Computed values

Formula, Space group, Functional, L* value, CIE a*, b*, Metric chroma C*ab
GdCd₃, P6₃/mmc, r2SCAN, 81, -2, 6, 7
Pd₇InGa₂, I4/mmm, r2SCAN, 82, -1, 6, 6
HfZn₃, Cmcm, r2SCAN, 79, 0.00, 4, 4
Y₄IrPd₂, R3̄m, r2SCAN, 74, 4, 6, 7